When GaAl₂BP₄ (P3m1) (+1.5% (0001) biaxial strain, out-of-plane dimension fixed) is calculated with PBEsol, the average nearest-neighbour interatomic distance is 2.231 Å, the shortest P–neighbor distance in the first coordination shell is 1.987 Å and the longest center-to-vertex distance in the P coordination polyhedron is 2.393 Å.
When Ca2Ge (Fm-3m) (+1.5% biaxial strain in the (001) plane, other dimensions held) is calculated with r2SCAN, the average nearest-neighbour interatomic distance is 3.140 Å, the shortest Ge–neighbor distance in the first coordination shell is 3.140 Å and the longest center-to-vertex distance in the Ge coordination polyhedron is 3.140 Å.